First-principles data

SrLaAsS (R3m) | r2SCAN+D3(BJ)-ATM (remark: without LO-TO splitting) | highest zone-center phonon frequency 213 cm-1
CaAg3B (P-6m2) | PBEsol (remark: without LO-TO splitting) | highest zone-center phonon frequency 358 cm-1
Mn3Pt2 (P4/mmm), uniaxial ε_[100] = +2%, ε⊥ = 0 | r2SCAN (remark: not the ground state; doubtful; without LO-TO splitting) | highest zone-center phonon frequency 266 cm-1
YTeF (P63mc) | r2SCAN (remark: without LO-TO splitting) | highest zone-center phonon frequency 293 cm-1
Ta2GaC (R3m) | rev-vdW-DF2 (remark: without LO-TO splitting) | highest zone-center phonon frequency 659 cm-1
ordered Mg0.5Hg0.5Te (P-4m2), under biaxial strain of +1% in the (001) plane, other dimensions fixed | HSE06 (remark: without LO-TO splitting) | highest zone-center phonon frequency 243 cm-1
Pb3SnSeTe3 (P4/mmm) | PET-OMAD-S (machine-learned potential) (remark: without LO-TO splitting) | highest zone-center phonon frequency 116 cm-1
Sn2TiSe6 (C2/m) | rVV10 (remark: without LO-TO splitting) | highest zone-center phonon frequency 243 cm-1
BaSrAg4 (Immm) | PBEsol (remark: without LO-TO splitting) | highest zone-center phonon frequency 147 cm-1
SrMgC2O6 (R-3), +2% biaxial strain in the (0001) plane, other dimensions held | r2SCAN (remark: without LO-TO splitting) | highest zone-center phonon frequency 1429 cm-1
In3Ga2As4Sb (R3m), under biaxial strain of +2% in the (0001) plane, other dimensions fixed | MACE-MPA-0 (machine-learned potential) (remark: without LO-TO splitting) | highest zone-center phonon frequency 225 cm-1
LuScTa2O8 (I-4m2) | PBEsol (remark: without LO-TO splitting) | highest zone-center phonon frequency 948 cm-1
ordered Ta0.6Nb0.4N (P-6m2) | SevenNet-0 (machine-learned potential) (remark: without LO-TO splitting) | highest zone-center phonon frequency 605 cm-1
Pd3S2 (R32) | MACE-MPA-0 (machine-learned potential) (remark: without LO-TO splitting) | highest zone-center phonon frequency 208 cm-1
ScZrO (P4/nmm) | SevenNet-0 (machine-learned potential) (remark: without LO-TO splitting) | highest zone-center phonon frequency 468 cm-1
ZrS3 (P21/m) | HSE06+D3(BJ) (remark: without LO-TO splitting) | highest zone-center phonon frequency 555 cm-1; vs lab value: highest zone-centre phonon 530 cm⁻¹ (298 K, Ag mode, Raman)